Simulation summary

- clean W(110) surface, reaction [C4H7O]* + Mo(cht)(CO)3 → [C4H7O]Mo(cht)(CO)2* + CO (Mo(cht)(CO)3 = tricarbonyl(cycloheptatriene)molybdenum) at a full inhibitor layer of butanal (bound by butanal → C4H7O* + ½ H2; 4.0 per nm²), in-plane cell area 1.48 nm²: rev-vdW-DF2//r2SCAN+rVV10 (remark: not checked against measurements) reaction energy from the separated reactants to the adsorbed products 1.48 eV
- a-HfO2 with an OH site density of 6.7 sites/nm², HfCl4 adsorbed on a full inhibitor layer of butyl(dimethylamino)dimethylsilane (bound by SiMe2(nBu)(NMe2) + H* → SiC6H15* + C2H7N; 2.5 per nm²), 1.19 nm² surface unit cell, gas-phase pressure of 10 Pa: transition-state theory on ωB97M-V//r2SCAN+rVV10 (remark: not checked against measurements; one patch of a glass that a learned potential made; with estimated vibrations) log₁₀ of the equilibrium fractional surface coverage of the undissociated molecule at 250 °C, reactions excluded -8.1
- bare TiN(100) slab, reaction [C2H5S]* + Mo(CO)6 → [C2H5S]Mo(CO)5* + CO at a full inhibitor layer of diethyl sulfide (bound by Et2S → C2H5S* + C2H5*; 2.2 per nm²), less one molecule per cell,, 1.78 nm² surface unit cell, gas-phase pressure of 10 Pa: transition-state theory on rev-vdW-DF2//r2SCAN+rVV10 (remark: not checked against measurements; an unconfirmed saddle; with estimated vibrations) Arrhenius activation energy of the surface reaction starting from the adsorbed state at 250 °C 1.05 eV, log10 of the rate constant from the adsorbed state in s⁻¹ at 250 °C 3.0, log10(k_rev/s⁻¹) at 250 °C 7.1, log10 of the reactive sticking probability at 250 °C -8.4
- clean Ru(0001) surface, reaction Cu(dmap)2 → Cu(dmap)* + dmap* (Cu(dmap)2 = bis(1-dimethylamino-2-propoxo)copper), 1.57 nm² surface unit cell, gas-phase pressure of 10 Pa: transition-state theory on rev-vdW-DF2//r2SCAN+rVV10 (remark: this method missed its lab check on sticking probabilities; a higher saddle may lie on the way; the adsorbed molecule has a nearly broken bond; the product can fall back, so it assumes a further step that takes 1 s; with estimated vibrations) log10 of net reaction events per site per second at 150 °C, disregarding competing reactions -0.7, log10 of net reaction events per site per second at 250 °C, disregarding competing reactions 1.7, log10 of net reaction events per site per second at 350 °C, disregarding competing reactions 2.0, log10 of net reaction events per site per second at 450 °C, disregarding competing reactions 1.5
- clean Cu(111) surface, SiH3(NSi2H6) adsorbed on a full inhibitor layer of butanethiol (bound by BuSH → C4H9S* + ½ H2; 6.1 per nm²), in-plane cell area 1.48 nm²: rev-vdW-DF2//r2SCAN+rVV10 (remark: not checked against measurements) adsorption energy of the intact molecule, negative when bound -0.32 eV
- a-SiO2 with an OH site density of 4.1 sites/nm², MoCl5 adsorbed on a full inhibitor layer of benzoic acid (bound by PhCOOH + OH* → C7H5O2* + H2O; 3.4 per nm²), less one molecule per cell,, 1.45 nm² surface unit cell, gas-phase pressure of 10 Pa: transition-state theory on optB88-vdW//r2SCAN+rVV10 (remark: not checked against measurements; one patch of a glass that a learned potential made; the slab has a lower form; with estimated vibrations) log₁₀ of the equilibrium fractional surface coverage of the undissociated molecule at 400 °C, reactions excluded -3.4